{"formula": "Ru", "sg": "P6_3/mmc", "case": "Cu_Ru-C_i pair, 96-site supercell, 1.96 Å apart, sharing 4 host neighbours, C beside 5 Ru", "xc": "RPBE on rescaled r2SCAN geometries", "remark": "not checked against measurements", "binding energy (positive for attraction) [eV]": 0.140}
{"formula": "Co", "sg": "Fm-3m", "case": "Mn_Co-N_i pair, 108-site supercell, 1.91 Å apart, sharing 4 host neighbours, N beside 5 Co", "xc": "r²SCAN", "remark": "not checked against measurements; r2SCAN overstates cobalt's moment; the functionals find different magnetic states", "binding energy (positive for attraction) [eV]": 0.325}
{"formula": "single Ta atom on unsupported pristine monolayer hexagonal BN at 2% equibiaxial tensile strain", "xc": "RPBE on r2SCAN+rVV10 geometries", "remark": "the same calculation in r2SCAN+rVV10 missed its lab check", "E_sheet + E_free atom − E_sheet+atom at the most stable site [eV]": 0.15, "energy at the top of the pass-through barrier, relative to the atom far from the sheet [eV]": 3.26}
{"formula": "Cu", "sg": "Fm-3m", "case": "Ir_Cu-H_i pair, 108-site supercell", "xc": "PBEsol on rescaled r2SCAN geometries", "remark": "not checked against measurements", "binding energy E_b in the most energetically favorable arrangement identified (positive values indicate attraction) [eV]": 0.133}